Relaxed structures from a DFT study of the reaction OH* + phenol → OPh* + H2O (surface group's replacement) on hydroxylated hexagonal La2O3(0001), with 10.0 OH per nm²

They can include metastable forms and reference structures, such as a clean host or a free molecule. Learned potentials proposed many of the starting structures, and made any amorphous part.

A slab (C6H16La36O60), relaxed in r2SCAN+rVV10 with the first 45 atoms held:
118
Lattice="11.7859 0 0 -5.893 10.2069 0 0 0 30" pbc="T T F"
O 1.963 1.134 6
O 5.891 1.134 6
O 9.82 1.134 6
O -0.001 4.536 6
O 3.927 4.536 6
O 7.856 4.536 6
O -1.966 7.938 6
O 1.963 7.938 6
O 5.891 7.938 6
La -0.001 2.267 6.603
La 3.928 2.267 6.603
La 7.856 2.267 6.603
La -1.965 5.67 6.603
La 1.963 5.67 6.603
La 5.892 5.67 6.603
La -3.93 9.072 6.603
La -0.001 9.072 6.603
La 3.928 9.072 6.603
O 3.926 0 8.106
O 7.855 0 8.106
O 11.784 0 8.106
O 1.962 3.402 8.106
O 5.891 3.402 8.106
O 9.82 3.402 8.106
O -0.002 6.805 8.106
O 3.926 6.805 8.106
O 7.855 6.805 8.106
La 1.96 1.131 9.585
La 5.888 1.131 9.585
La 9.817 1.131 9.585
La -0.005 4.533 9.585
La 3.924 4.533 9.585
La 7.853 4.533 9.585
La -1.969 7.936 9.585
La 1.96 7.936 9.585
La 5.888 7.936 9.585
O -0.004 2.265 10.241
O 3.924 2.265 10.241
O 7.853 2.265 10.241
O -1.968 5.668 10.241
O 1.96 5.668 10.241
O 5.889 5.668 10.241
O -3.933 9.07 10.241
O -0.004 9.07 10.241
O 3.924 9.07 10.241
O 5.882 1.046 12.013
O 1.895 1.164 12.04
O 9.887 1.174 12.04
O 5.887 7.93 11.96
O 3.977 4.573 12.097
O 7.784 4.576 12.084
O -1.916 7.883 12.12
O 1.932 7.903 12.134
O -0.005 4.562 12.257
La 3.908 2.22 12.674
La 7.858 2.222 12.678
La 5.886 5.782 12.731
La -3.969 9.083 12.749
La -0.003 9.072 12.664
La 3.991 9.108 12.748
La -0.004 2.243 12.803
La -2.062 5.636 12.751
La 2.042 5.638 12.754
O 5.87 2.787 14.198
O 5.994 9.87 14.202
O 2.482 3.217 14.304
O 9.203 3.253 14.332
O -4.031 7.16 14.31
O 4.021 7.277 14.324
O 3.649 0.161 14.41
O 8.122 0.244 14.404
H 5.869 3.659 14.671
O 0.017 8.675 15.021
O 1.709 5.822 15.148
O -1.678 5.86 15.135
O 5.839 5.196 15.225
O -0.086 2.353 15.336
La 5.901 0.794 15.731
La 1.959 1.326 15.714
La 5.901 7.819 15.748
La 8.054 4.705 15.805
La 9.641 1.412 15.852
La 3.674 4.608 15.859
La -2.026 8 15.93
La 2.095 8.004 15.891
La -0.012 4.618 16.165
O 4.171 2.29 16.658
O 7.391 2.506 16.726
O -4.116 9.37 16.797
O 4.364 9.447 16.783
O 3.878 6.621 17.244
O 7.901 6.609 17.296
O 0.014 6.888 17.299
O 1.837 3.54 17.381
O -1.911 3.596 17.377
O 1.71 9.964 17.379
H 4.045 2.19 17.609
H 7.548 2.209 17.629
H 3.867 9.389 17.607
O -1.19 9.747 17.608
H -4.052 9.235 17.749
H 1.107 9.823 18.116
H 3.889 6.727 18.199
H -0.024 7.176 18.216
H 2.013 3.398 18.314
H 9.633 3.613 18.306
H 7.831 6.61 18.253
C -1.551 10.042 18.835
H 5.49 1.66 18.968
H -2.691 8.241 19.133
C 4.785 1.013 19.483
C -2.394 9.186 19.581
C 4.363 1.33 20.768
C -2.807 9.514 20.863
H 4.722 2.241 21.234
H -3.456 8.833 21.403
C 3.499 0.492 21.466
H 3.173 0.744 22.466
